When Ni_Bi in rhombohedral Ba2BiTaO6 (R-3) (1 of 4 replaced) is calculated with DD-r²SCANH, the net spin moment of the cell is 3 μB and the largest spin moment on one atom is 1.839 μB. When P_S (site 3 of 3) in rhombohedral Zn6S5Te (R3) (1 of 20 replaced) is calculated with r²SCAN+D3(BJ)-ATM (remark: doubtful), the net spin moment of the cell is 0.500 μB and the largest spin moment on one atom is 0.102 μB. We ran r2SCAN on Zn_In (site 2 of 2) in rhombohedral Gd3InO6 (R-3) (1 of 4 replaced) and found that its net spin moment of the cell is 83 μB and its largest spin moment on one atom is 6.906 μB. We ran DD-r²SCANH on a neutral In vacancy (site 2 of 4) in In4Ga3BP8 (P2) (32-atom cell) (remark: doubtful) and found that its net spin moment of the cell is 1 μB. When Mo_Cr in cubic CrRh7 (Fm-3m) (1 of 4 replaced) is calculated with PBEsol (remark: doubtful), the net spin moment of the cell is 5.636 μB. When neutral V_B in monoclinic BSF (P2_1/m) (24-atom simulation cell) is calculated with rVV10 (remark: doubtful: the moment doesn't fit the electron count, so bands are partly filled on this k-mesh), the net spin moment of the cell is 0.781 μB and the largest spin moment on one atom is 0.156 μB. When neutral V_Sb (site 3 of 3) in orthorhombic InGa5As3Sb3 (Pmm2) (24-atom simulation cell) is calculated with PBEsol (remark: doubtful), the net spin moment of the cell is 0.166 μB and the largest spin moment on one atom is 0.018 μB. When neutral V_F (site 5 of 6) in a sheet of CaSb2F12 (30-atom simulation cell) is calculated with LDA, the net spin moment of the cell is 1 μB and the largest spin moment on one atom is 0.285 μB. When Cd_Al in cubic Cs2LiAlCl6 (Fm-3m) (1 of 4 replaced) is calculated with RS-DDH (remark: doubtful), the net spin moment of the cell is 1 μB. We ran PBEsol on P substituting for Te in CsHg2GaTe4 (I222) (1 in 16) and found that its net spin moment of the cell is 1 μB and its largest spin moment on one atom is 0.405 μB. When Co substituting for Cu (next to 3 Au, 5 In and 6 Ni) in Ni5AuCu2In4 (P3m1) (1 in 6) is calculated with PBEsol (remark: doubtful), the net spin moment of the cell is 1.507 μB. We ran r2SCAN on neutral V_Si (site 2 of 2) in tetragonal NpSi3 (P4/mmm) (32-atom simulation cell) (remark: doubtful) and found that its net spin moment of the cell is 0.799 μB. We ran AM05+U on Mn_Ti in LiNbO3-type magnesium metatitanate (R3c) (doped with 12.5% manganese) and found that its net spin moment of the cell is 3 μB and its largest spin moment on one atom is 3.026 μB. We ran SCAN+rVV10 on Ga substituting for Ge in SnHfGe2O7 (C2) (25% Ga) and found that its net spin moment of the cell is 1 μB and its largest spin moment on one atom is 0.351 μB. When CsFeI4 (P1) is calculated with r2SCAN, the net spin moment of the cell is 20 μB and the largest spin moment on one atom is 3.687 μB. When Ge_Ga in tetragonal gallium sesquisulfide (I4_1md) (doped with 6.25% germanium) is calculated with LDA, the net spin moment of the cell is 0.999 μB and the largest spin moment on one atom is 0.240 μB.